Within r2SCAN+rVV10, CdIn₂SiAs₄ in I4̄2m is found to have an rms thermal displacement of Cd atoms parallel to c at 298 K of 0.131 Å, a √⟨u_⊥c²⟩ of Cd at 298 K of 0.124 Å, an rms thermal displacement of In atoms parallel to c at 298 K of 0.110 Å, a √⟨u_⊥c²⟩ of In at 298 K of 0.110 Å, an rms thermal displacement of Si atoms parallel to c at 298 K of 0.090 Å and a √⟨u_⊥c²⟩ of Si at 298 K of 0.093 Å.

CrPSe₂S₂ in C2/m was studied in r2SCAN+rVV10, where its rms vibrational amplitude of Cr in the a direction at 298 K equals 0.084 Å, its root-mean-square displacement of chromium atoms along b at 298 K equals 0.087 Å, its rms thermal displacement of Cr atoms parallel to c at 298 K equals 0.113 Å, its rms vibrational amplitude of P in the a direction at 298 K equals 0.083 Å, its root-mean-square displacement of phosphorus atoms along b at 298 K equals 0.096 Å and its rms thermal displacement of P atoms parallel to c at 298 K equals 0.109 Å.

Within DFT-r2SCAN, LuBi₂O₄Br in P4/mmm is found to have an rms thermal displacement of Lu atoms parallel to c at 298 K of 0.088 Å, a √⟨u_⊥c²⟩ of Lu at 298 K of 0.071 Å, an rms thermal displacement of Bi atoms parallel to c at 298 K of 0.077 Å, a √⟨u_⊥c²⟩ of Bi at 298 K of 0.073 Å, an rms thermal displacement of O atoms parallel to c at 298 K of 0.095 Å and a √⟨u_⊥c²⟩ of O at 298 K of 0.080 Å.

Within r2SCAN+U, MgNi₄O₈ in R3̄m is found to have an rms thermal displacement of Mg atoms parallel to c at 298 K of 0.095 Å, a √⟨u_⊥c²⟩ of Mg at 298 K of 0.059 Å, an rms thermal displacement of Ni atoms parallel to c at 298 K of 0.062 Å, a √⟨u_⊥c²⟩ of Ni at 298 K of 0.055 Å, an rms thermal displacement of O atoms parallel to c at 298 K of 0.072 Å and a √⟨u_⊥c²⟩ of O at 298 K of 0.065 Å.

YSb₅O₁₂ in R3̄m was studied in DFT-r2SCAN, where its rms thermal displacement of Y atoms parallel to c at 298 K equals 0.080 Å, its √⟨u_⊥c²⟩ of Y at 298 K equals 0.171 Å, its rms thermal displacement of Sb atoms parallel to c at 298 K equals 0.064 Å, its √⟨u_⊥c²⟩ of Sb at 298 K equals 0.069 Å, its rms thermal displacement of O atoms parallel to c at 298 K equals 0.087 Å and its √⟨u_⊥c²⟩ of O at 298 K equals 0.094 Å.

ScRu₆P₄ in P6̄m2 was studied in DFT-r2SCAN, where its rms thermal displacement of Sc atoms parallel to c at 298 K equals 0.075 Å, its √⟨u_⊥c²⟩ of Sc at 298 K equals 0.096 Å, its rms thermal displacement of Ru atoms parallel to c at 298 K equals 0.060 Å, its √⟨u_⊥c²⟩ of Ru at 298 K equals 0.061 Å, its rms thermal displacement of P atoms parallel to c at 298 K equals 0.062 Å and its √⟨u_⊥c²⟩ of P at 298 K equals 0.062 Å.

Nb₂BN in Cmcm was studied in DFT-r2SCAN, where its rms vibrational amplitude of N in the a direction at 298 K equals 0.063 Å, its root-mean-square displacement of nitrogen atoms along b at 298 K equals 0.058 Å and its rms thermal displacement of N atoms parallel to c at 298 K equals 0.062 Å.

Within r2SCAN+rVV10, PdSiSe₃ in C2/m is found to have an rms vibrational amplitude of Se in the a direction at 298 K of 0.150 Å, a root-mean-square displacement of selenium atoms along b at 298 K of 0.092 Å and an rms thermal displacement of Se atoms parallel to c at 298 K of 0.118 Å.

V2P4S13 in P-1 was studied in r2SCAN+rVV10, where its rms vibrational amplitude of V in the a direction at 298 K equals 0.116 Å, its root-mean-square displacement of vanadium atoms along b at 298 K equals 0.109 Å, its rms thermal displacement of V atoms parallel to c at 298 K equals 0.109 Å, its rms vibrational amplitude of P in the a direction at 298 K equals 0.124 Å, its root-mean-square displacement of phosphorus atoms along b at 298 K equals 0.107 Å and its rms thermal displacement of P atoms parallel to c at 298 K equals 0.117 Å.

Mn₃GaVSe₈ in R3m was studied in DFT-r2SCAN, where its rms thermal displacement of Mn atoms parallel to c at 298 K equals 0.114 Å, its √⟨u_⊥c²⟩ of Mn at 298 K equals 0.105 Å, its rms thermal displacement of Ga atoms parallel to c at 298 K equals 0.098 Å, its √⟨u_⊥c²⟩ of Ga at 298 K equals 0.109 Å, its rms thermal displacement of V atoms parallel to c at 298 K equals 0.098 Å and its √⟨u_⊥c²⟩ of V at 298 K equals 0.146 Å.

Within r2SCAN+U, SrMn(SO4)2 in R-3 is found to have an rms thermal displacement of O atoms parallel to c at 298 K of 0.115 Å and a √⟨u_⊥c²⟩ of O at 298 K of 0.104 Å.

MnSb2O6 in P-31m was studied in r2SCAN+U, where its rms thermal displacement of Mn atoms parallel to c at 298 K equals 0.083 Å, its √⟨u_⊥c²⟩ of Mn at 298 K equals 0.087 Å, its rms thermal displacement of Sb atoms parallel to c at 298 K equals 0.071 Å, its √⟨u_⊥c²⟩ of Sb at 298 K equals 0.059 Å, its rms thermal displacement of O atoms parallel to c at 298 K equals 0.081 Å and its √⟨u_⊥c²⟩ of O at 298 K equals 0.078 Å.